Task: estimate the DFT (r2SCAN) result for As substituting for Si at the Σ5 (310)[001] symmetric tilt grain boundary in diamond-cubic Si (substituting on the most open Si site, charge 0, one solute atom per 0.94 nm²) (remark: not checked against measurements; a carrier is delocalized, so it depends on the cell's size).
Answer: segregation energy from substitutional solution in bulk silicon (negative when the solute is bound) 0.05 eV